DFT results

With r²SCAN+D3(BJ), we obtain for AgAlO2 (space group P3m1) a minimum optical phonon frequency ω_min at the Γ point (imaginary modes negative) of -41.60 cm-1, a mean electronic dielectric constant ε∞ of 4.992, an isotropically averaged refractive index n(λ → ∞) of 2.234 and a birefringence (ne − no) of 0.115.